Crystal & Case & Functional & Remark & Result \\
\hline
a-Ga-Zn-O (cation ratio Ga:Zn = 1:1) & H atom (neighbours Ga at 1.57 Å (which has 3 O); nearest O at 2.78 and 2.79 Å) at an O vacancy holding one H (charge 0; as H on metal; the missing O was bonded to 1 Ga and 3 Zn; nearest metals Ga at 1.9 Å, Zn at 2.4 Å, Zn at 2.6 Å, Ga at 2.8 Å and Zn at 2.9 Å) & HSE06 on r2SCAN geometries & not checked against measurements; a learned potential made the glass; this form is never the stable one in HSE06 & ¹H isotropic hyperfine coupling constant 8.7 MHz; ¹H hyperfine interaction along the principal axis of weakest coupling 5.9 MHz; A_mid(¹H) (hyperfine principal value of intermediate magnitude) 6.0 MHz; largest-magnitude principal value of the ¹H hyperfine tensor 14.2 MHz \\
underdense amorphous InGaZnO4 of density 5.53 g/cm³ & Ga atom (bonded to 5 O; to 4 O without the defect; 2.46 Å from the defect) at interstitial H (charge -1; as a hydroxyl; nearest metals Zn at 2.4 Å, Ga at 2.4 Å, Ga at 2.5 Å, Ga at 2.6 Å and In at 2.7 Å) & r2SCAN & such values missed their lab check; a learned potential made the glass; metals trap two of the electrons, and in HSE06 such forms are almost never as stable as charge +1; includes a lasting rearrangement of the glass & ⁷¹Ga C_Q 15.0 MHz; asymmetry parameter η of the electric field gradient tensor 0.62 \\